Simulation summary

crystal; case; theory; remark; result
gaseous In(NH2)3; name: triamidoindium; ωB97M-V//ωB97X-D3(BJ); -; "In 5p share of the extra electron's orbital in the relaxed anion 29 %; In 5s share of the extra electron's orbital in the relaxed anion 28 %; N 2p share of the extra electron's orbital in the relaxed anion 27 %; share of the extra electron's orbital in the relaxed anion that lies outside the free atoms' occupied shells 12 %; root-mean-square radius of the extra electron's orbital in the relaxed anion 2.4 Å"
gaseous InH2(OSiMe3); name: dihydrido(trimethylsiloxo)indium; ωB97M-V//ωB97X-D3(BJ); -; "In 5p share of the extra electron's orbital in the relaxed anion 59 %; In 5s share of the extra electron's orbital in the relaxed anion 19 %; H 1s share of the extra electron's orbital in the relaxed anion 13 %; O 2p share of the extra electron's orbital in the relaxed anion 4 %; share of the extra electron's orbital in the relaxed anion that lies outside the free atoms' occupied shells 5 %; root-mean-square radius of the extra electron's orbital in the relaxed anion 2.1 Å"
gaseous InMe(AsH3); name: (arsine)(methyl)indium; ωB97M-V//ωB97X-D3(BJ); more diffuse functions might bind the anion more; "In 5p share of the extra electron's orbital in the relaxed anion 84 %; H 1s share of the extra electron's orbital in the relaxed anion 8 %; As 4p share of the extra electron's orbital in the relaxed anion 5 %; root-mean-square radius of the extra electron's orbital in the relaxed anion 2.9 Å"
gaseous InHCl2; name: dichlorohydridoindium; ωB97M-V//ωB97X-D3(BJ); -; "In 5p share of the extra electron's orbital in the relaxed anion 37 %; In 5s share of the extra electron's orbital in the relaxed anion 29 %; Cl 3p share of the extra electron's orbital in the relaxed anion 17 %; H 1s share of the extra electron's orbital in the relaxed anion 11 %; share of the extra electron's orbital in the relaxed anion that lies outside the free atoms' occupied shells 7 %; root-mean-square radius of the extra electron's orbital in the relaxed anion 2.1 Å"
gaseous In(PH3); name: (phosphine)indium; ωB97M-V//ωB97X-D3(BJ); -; "In 5p share of the extra electron's orbital in the relaxed anion 88 %; H 1s share of the extra electron's orbital in the relaxed anion 5 %; P 3p share of the extra electron's orbital in the relaxed anion 4 %; root-mean-square radius of the extra electron's orbital in the relaxed anion 2.7 Å"
gaseous InEtCl2; name: dichloro(ethyl)indium; ωB97M-V//ωB97X-D3(BJ); -; "In 5p share of the extra electron's orbital in the relaxed anion 33 %; In 5s share of the extra electron's orbital in the relaxed anion 29 %; Cl 3p share of the extra electron's orbital in the relaxed anion 14 %; C 2p share of the extra electron's orbital in the relaxed anion 13 %; share of the extra electron's orbital in the relaxed anion that lies outside the free atoms' occupied shells 7 %; root-mean-square radius of the extra electron's orbital in the relaxed anion 2.2 Å"
gaseous In(CF3); name: (trifluoromethyl)indium; ωB97M-V//ωB97X-D3(BJ); -; "In 5p share of the extra electron's orbital in the relaxed anion 96 %; root-mean-square radius of the extra electron's orbital in the relaxed anion 2.6 Å"
gaseous InMe2(NC4H8); name: dimethyl(pyrrolidino)indium; ωB97M-V//ωB97X-D3(BJ); -; "In 5p share of the extra electron's orbital in the relaxed anion 45 %; In 5s share of the extra electron's orbital in the relaxed anion 20 %; C 2p share of the extra electron's orbital in the relaxed anion 9 %; N 2p share of the extra electron's orbital in the relaxed anion 7 %; H 1s share of the extra electron's orbital in the relaxed anion 6 %; share of the extra electron's orbital in the relaxed anion that lies outside the free atoms' occupied shells 10 %"